{"compound": "orthorhombic Sn3SiO8", "space_group": "Immm", "method": "GGA-PBEsol", "orientationally averaged effective hole mass (harmonic average) [m0]": 1.377, "G_H [GPa]": 90.19, "modulus of elasticity (Hill average) [GPa]": 235.9, "highest Γ-point phonon frequency of the simulation cell [cm⁻¹]": 797.2, "SnO2–SiO2 mixing energy (P42/mnm endmembers as reference) [meV/atom]": 85.95, "isotropic Poisson ratio (VRH)": 0.308}
{"compound": "3C-SiC", "system": "-2% [110] uniaxial strain", "method": "PBE+D3(BJ)", "remark": "doubtful", "orientationally averaged effective hole mass (harmonic average) [m0]": 0.521, "observed": "unstrained SiC (3C, F-43m): hole mass = 0.45 m_e"}
{"compound": "trigonal GaBP2", "space_group": "P3m1", "method": "r2SCAN+rVV10", "orientationally averaged effective hole mass (harmonic average) [m0]": 0.319}
{"compound": "periclase (MgO)", "method": "GGA-PBE", "orientationally averaged effective hole mass (harmonic average) [m0]": 0.859}
{"compound": "β-BiKS2", "system": "at the lattice parameters of TlBiS2", "method": "GGA-PBE", "remark": "doubtful", "orientationally averaged effective hole mass (harmonic average) [m0]": 1.986}
{"compound": "w-BN", "space_group": "P6_3mc", "method": "DFT-LDA", "orientationally averaged effective hole mass (harmonic average) [m0]": 0.700}
{"compound": "cubic ZnO", "space_group": "F-43m", "system": "+1.2% [110] uniaxial strain", "method": "DFT-LDA", "orientationally averaged effective hole mass (harmonic average) [m0]": 0.339, "energy relative to the unstrained structure [meV/atom]": 0.578, "uniaxial tensile stress (negative in compression) [GPa]": 1.338, "observed": "unstrained ZnO (wurtzite, P63mc): hole mass = 0.59 m_e"}
{"compound": "zinc-blende GaP", "space_group": "F-43m", "system": "-0.75% biaxial strain in the (001) plane", "method": "GGA-PBEsol", "orientationally averaged effective hole mass (harmonic average) [m0]": 0.209, "energy relative to the unstrained structure [meV/atom]": 1.123, "average of the two in-plane principal stresses (tension taken as positive) [GPa]": -1.093, "observed": "unstrained GaP (F-43m): hole mass = 0.6 m_e (single value)"}
{"compound": "ZrSiC2", "space_group": "P3m1", "method": "GGA-PBEsol", "remark": "doubtful", "orientationally averaged effective hole mass (harmonic average) [m0]": 0.357}
{"compound": "antifluorite Li2Te", "system": "+1.2% [111] uniaxial strain", "method": "GGA-PBE", "orientationally averaged effective hole mass (harmonic average) [m0]": 0.475, "energy relative to the unstrained structure [meV/atom]": 0.444, "uniaxial tensile stress (negative in compression) [GPa]": 0.587}
{"compound": "orthorhombic CaI2", "space_group": "Pnnm", "method": "GGA-PBEsol", "orientationally averaged effective hole mass (harmonic average) [m0]": 0.633, "G_H [GPa]": 8.44, "modulus of elasticity (Hill average) [GPa]": 21.96, "polycrystalline longitudinal elastic wave velocity v_l [km s⁻¹]": 2.699, "transverse wave speed c_T in a polycrystalline solid [km s⁻¹]": 1.438}
{"compound": "Al4SbAs3", "space_group": "I-42m", "method": "GGA-PBE", "orientationally averaged effective hole mass (harmonic average) [m0]": 0.204}
{"compound": "trigonal InScN2", "space_group": "P3m1", "method": "rev-vdW-DF2", "remark": "doubtful", "orientationally averaged effective hole mass (harmonic average) [m0]": 0.538}
{"compound": "cubic PtZrGe", "space_group": "F-43m", "method": "DFT-LDA", "orientationally averaged effective hole mass (harmonic average) [m0]": 0.395, "G_H [GPa]": 66.92, "modulus of elasticity (Hill average) [GPa]": 177.3, "elastic stiffness coefficient c11 [GPa]": 235.2, "elastic stiffness coefficient c12 [GPa]": 135.0}
{"compound": "tetragonal Al2InN3", "space_group": "I-4m2", "method": "GGA-PBEsol", "remark": "doubtful", "orientationally averaged effective hole mass (harmonic average) [m0]": 0.496}
{"compound": "ceria (CeO2)", "space_group": "Fm-3m", "system": "+0.75% isotropic strain within the (001) plane", "method": "mBJ", "remark": "doubtful", "orientationally averaged effective hole mass (harmonic average) [m0]": 1.649}